DFT results

a free-standing Hf0.5Zr0.5O2 slab (parent phase: tetragonal P42/nmc, orientation: (110), cation layers: 6) (hkl relative to a 3.6 Å × 3.6 Å × 5.2 Å cell, alternating Hf and Zr cation planes, each surface covered with 2 HCl per 26 Å² cell) was studied in LDA on r²SCAN+rVV10 geometries (remark: not checked against measurements; it may have no barrier to the lower form; sensitive to the arrangement of H; only metastable), where its magnitude of the vacuum-level offset between the two faces equals 0.01 eV.
a freestanding HfO2 membrane with (110) faces and 8 cation layers, derived from the monoclinic P21/c polymorph (surface loading of 1 HF for every 38 Å² of each face) was studied in LDA on r²SCAN+rVV10 geometries (remark: not checked against measurements; sensitive to the arrangement of H), where its magnitude of the vacuum-level offset between the two faces equals 0.00 eV.
Within r²SCAN+rVV10, a free-standing (100) film of 6 cation layers cut from polar orthorhombic (Pca21) ZrO2 (polar axis c, with 1 × (O replaced by NH) on each face per 26 Å² cell) (remark: not checked against measurements; sensitive to the arrangement of H) is found to have a magnitude of the vacuum-level offset between the two faces of 0.00 eV and an ionisation energy minus that of the adsorbate-free film (taken from the bulk valence band edge, mean of both sides) of -1.02 eV.